Simulation summary

formula, symmetry, system, functional, remark, result
amine-functionalized monoclinic HfO2(001) bearing 3.8 bridging NH2 and 3.8 bridging OH groups per square nanometer, -, "O atom (bonded to C, and to Hf of the surface; accepting an H bond from O) of intact adsorbed hexafluoroacetylacetone (enol), adsorbed at a surface density of 0.95 × 10¹⁴ per cm²", PBEsol ΔSCF on r2SCAN+rVV10 geometries, "its lab check passed, but had no case like this; the surface is metastable, as it has a lower form; at best metastable, as a reacted form is lower; a bond of the surface opens", "E_B(O 1s) (adsorbate-free surface E_vac = 0, calibrated to one experimental line) 535.51 eV; O 1s CLS relative to the substrate component 0.70 eV"
sinoite (disilicon dinitride oxide), -, "chromium interstitial defect, ground-state configuration along the migration path", r2SCAN meta-GGA, the supercell may bias an open shell's anisotropy; not checked against measurements, "P_min (q = +1, E_F at VBM), lowest principal value of the elastic dipole tensor P_ij (P > 0 for expansion) -3.0 eV; intermediate principal double-force moment of the defect (elastic dipole, positive = expansive), charge +1, Fermi level at the top of the valence band -2.3 eV; largest elastic dipole eigenvalue at charge +1, Fermi energy at the valence-band maximum (positive if the lattice expands) -1.1 eV"
isolated Ge adatom on O-terminated TiN(111) (a full O monolayer in place of the next N layer), -, -, rev-vdW-DF2, not checked against measurements; an idealized termination, energy change on adsorbing an isolated atom on the surface (negative if bound) -3.204 eV
amorphous ZnSnO3, -, one H2O molecule, transition-state theory on r2SCAN on r2SCAN+rVV10 geometries, "not checked against measurements; a learned potential made the glass; may hold only below about 10^5 Pa; for the intact gas, which may also react with the glass; may be too low, as a cell with no path isn't counted; uncertain by an order of magnitude or more; a real film may be far more permeable", "log10 of the permeability in mol/(m s Pa) at 25 °C, dilute gas, median from one cell -64.5"
V2N, P-31m, "Sb migration by the vacancy mechanism, on V's site, paired with a vacancy of V, rich limits set by the pure elements or spontaneous vacancies, ignoring other compounds", optB86b-vdW on r2SCAN geometries, the same calculation in r2SCAN missed its lab check; diffusion in real samples may be far faster, diffusion activation energy at the equilibrium vacancy concentration under V-rich conditions 4.86 eV; diffusion activation energy at the equilibrium vacancy concentration under N-rich conditions 3.22 eV
gaseous CrO(SiH2ClO)Cl3, -, -, ωB97X-D3(BJ), -, dipole moment μ 3.18 D
reaction Cu(dmap)2* → Cu(dmap)* + dmap* on Al-terminated θ-CuAl2(001) precovered with 2.7 CH3CH(CH2)CH3 per nm², -, "1.83 nm² cell, dmap: 1-dimethylamino-2-propoxide", harmonic transition-state theory on RPBE//rev-vdW-DF2, "the surface itself rearranges; the layer rearranges into a higher form than its reference, and a lower one may exist; the search may have missed a lower arrangement of the layer; any barrier to entering the layer is left out; may be too fast, as any rise to the separated fragments isn't counted", "base-10 logarithm of the reaction probability per incident gas molecule at 300 °C, if not blocked by the layer -9.3"
uncovered GaAs(110) surface, -, "reaction H2 → H* + H* (dissociative adsorption), 1.35 nm² simulation cell", ωB97M-V//r2SCAN+rVV10, not checked against measurements, "energy of adsorption before reaction, with negative values for bound states -0.12 eV; reaction energy with the separated reactants as the zero of energy, to the product 0.31 eV; energy change from the separated reactants to the product, at the best site located -0.23 eV"
"an As dangling bond (backed by one Al, one Ga and one In) near the interface of Al2O3 on As-terminated In0.5Ga0.5As(001)", -, "1.0 Å into the In0.5Ga0.5As from interface 2, the lower As-terminated (001) face of In0.5Ga0.5As against Al2O3, total charge 0, reaction: As-H + NH3 → As-NH2 + H2", HISS, "one path at one site in one model; an end point may not be fully relaxed; more than one step, with one saddle converged; not checked against measurements", E_a (forward) 2.38 eV
non-polar Pbcn phase of HfO2 with 3.12% of the cations replaced by Si and 3.12% by Ti, -, "fully relaxed, single Hf30SiTiO64 SQS", r2SCAN+rVV10, not checked against measurements, calculated band gap (counting any defect levels) 3.84 eV
amorphous 5:1:3 indium-gallium-zinc oxide, -, "O atom (bonded to 4 In; 3.54 Å from the defect) at interstitial H (charge -1; as a hydroxyl; nearest metals In at 2.5 Å, In at 2.6 Å, In at 2.6 Å, Ga at 2.7 Å and Zn at 3.0 Å)", HSE06 on r2SCAN geometries, "such values missed their lab check; a learned potential made the glass; it may ionize in a larger cell; metals trap two of the electrons, and in HSE06 such forms are almost never as stable as charge +1", ¹⁷O quadrupole coupling constant (C_Q) 3.39 MHz
gas-phase reaction Ni(C5Me5)2 → Ni(C5Me5) + C5Me5, -, -, a collision-limit estimate on ωB97M-V//PBE0-D3(BJ), not checked against measurements; a ground state's spin is unsure, upper-limit estimate of log10(k_∞ / s⁻¹) at T = 200 °C -17.7; upper-limit estimate of log10(k_∞ / s⁻¹) at T = 300 °C -10.9; upper-limit estimate of log10(k_∞ / s⁻¹) at T = 400 °C -6.2